Simulation summary

formula & theory & shortest distance across [Å] & interface dipole [eV] \\
\hline
Fm-3m Ag (100) on top of Fm-3m ScN (100) & r2SCAN+rVV10 & 2.47 & 1.09 \\
Pnma PtSi (100) on top of P4/nmm PbBrF (001) & r2SCAN+rVV10 & 2.48 & -0.10 \\
Pm-3m YPt3 (100) on top of Pnma Ca2Sn (001) & r2SCAN+rVV10 & 2.59 & 2.42 \\
Cmcm LaRh(010) on Pm-3m Ca3SnO(110) & r2SCAN+rVV10 & 2.84 & 0.75 \\
Pm-3m Ti3AlC(100) on F-43m AlSb(110) & r2SCAN+rVV10 & 1.93 & 0.28 \\
P4/nmm ZrSiSe (001) on top of C2/c SrSiO3 (11-1) & r2SCAN+rVV10 & 2.20 & 0.52 \\
Pmmn Cu3Sn (100) on top of Pnnm FeSe2 (010) & r2SCAN+rVV10 & 2.32 & -0.24 \\
Fm-3m Ni (100) on top of P2/c YTaO4 (11-1) & r2SCAN+rVV10 & 1.93 & 0.82 \\
Cmcm HfGe2 (010) on top of I4/mmm Ba4As2O (001) & r2SCAN+rVV10 & 2.56 & 2.28 \\
R32 Ni3Se2(10-11) on F-43m InAs(110) & r2SCAN+rVV10 & 2.33 & 0.13 \\
Pm-3m LaPd3(100) on R-3m AgInO2(01-12) & r2SCAN+rVV10 & 2.15 & -1.19 \\
P42/mnm TaO2 (100) on top of F-43m BN (110) & r2SCAN+rVV10 & 1.48 & -1.06 \\
Pm-3m ScAl3(100) on P-3m1 SrMg2N2(10-11) & r2SCAN+rVV10 & 1.86 & 1.89 \\
Cmcm LaRh(010) on I-42d ZnGeAs2(100) & r2SCAN+rVV10 & 2.46 & -1.57 \\
Fm-3m PaN (111) on top of P-31m InSiTe3 (0001) & r2SCAN+rVV10 & 2.82 & -1.28 \\
R-3m PtCoO2 (0001) on top of P21/c SrNb2O6 (011) & r2SCAN+rVV10 & 1.97 & 2.41 \\